DFT results

detailed balance with unit sticking on optB88-vdW//rev-vdW-DF2 predicts that chd adsorbed on Rh(211) (chd: 1,3-cyclohexadiene) (remark: the same calculation in rev-vdW-DF2 missed its lab check on binding energies) has a log10 of the desorption rate constant in s⁻¹ at 200 °C of -12.4, a log10 of the desorption rate constant in s⁻¹ at 300 °C of -7.2 and a log10 of the desorption rate constant in s⁻¹ at 400 °C of -3.5. r2SCAN+SOC + Boltzmann transport with a constant mean free path gives IrCuB (Fdd2) (r2SCAN structure, axes c < a < b) (remark: not checked against measurements) a transverse ordinary magnetoresistance Δρ/ρ_0 (three-axis mean, B × mean free path = 100 T·nm) of 2.6 %, a transverse ordinary magnetoresistance Δρ/ρ_0 (three-axis mean, B × mean free path = 1000 T·nm) of 69 %, an ordinary (orbital) longitudinal magnetoresistance averaged over three axes at a field–mean-free-path product of 100 T nm of 1.3 % and an ordinary (orbital) longitudinal magnetoresistance averaged over three axes at a field–mean-free-path product of 1000 T nm of 22 %. HSE gives Hf on Se's site in free-standing monolayer 1T-HfSe2 (remark: the same atoms are lower as another defect; such sites, shapes and spins missed their lab check) a total magnetic moment (spin only) in charge state +2 of 0.0 μ_B, a total magnetic moment (spin only) in charge state +1 of 1 μ_B, a total magnetic moment (spin only) in charge state -1 of 1 μ_B and a total magnetic moment (spin only) in charge state -2 of 0.0 μ_B. scalar-relativistic MP2 predicts that an isolated pair of neutral I and Cs atoms (lowest electronic state found, classical scattering by the repulsive part of the potential, by centre-of-mass energy) (remark: not checked against measurements) has a σ_m at 100 eV of 6.79 Å² and a σ_m at 300 eV of 4.10 Å².